Calculated properties

According to LDA, a substitutional Ga impurity at the Sn site in ordered Sn0.25Si0.75 (space group P3m1) (1 in every 9 substituted) has an energy of substitution of -0.29 eV.

According to r2SCAN+D3(BJ)+SOC, a substitutional Ge impurity at the Al site in TiNbRu4Al2 (space group R-3m) (1 in every 8 substituted) (remark: doubtful: it includes the strain energy of another functional's geometry) has an energy of substitution of 0.19 eV.

At the LDA level, a substitutional Cl impurity at the C site in orthorhombic W2C (1 in every 8 substituted) (remark: doubtful: it includes the strain energy of another functional's geometry) shows an energy of substitution of 4.60 eV.

At the PET-MAD-S 1.6 (machine-learned potential) level, Al substituting for Ge (next to 3 Ge and 1 Si) in Ge2Si (space group C2/m) (under +0.5% of biaxial strain in the (001) plane ({311} on the underlying cubic axes), 1 in 24) shows an energy of substitution of 0.12 eV.

At the PET-OMat-S (machine-learned potential) level, a substitutional Sr impurity at the Ba site in fluorite-type BaF2 (1 in every 8 substituted) shows an energy of substitution of -0.04 eV.

At the revTPSS level, Si substituting for Al in Al (space group Fm-3m) (1 in 27) (remark: doubtful: it includes the strain energy of another functional's geometry) shows an energy of substitution of 0.34 eV.

At the rSCAN level, a substitutional Se impurity at the P site in ordered AlP0.25As0.5Sb0.25 (space group P-42m) (1 in every 4 substituted) (remark: doubtful: it includes the strain energy of another functional's geometry) shows an energy of substitution of 0.58 eV.

According to PET-OMat-S (machine-learned potential), P substituting for Se (6-fold site) in Bi2Se (space group P-3m1) (1 in 12) has an energy of substitution of 1.41 eV.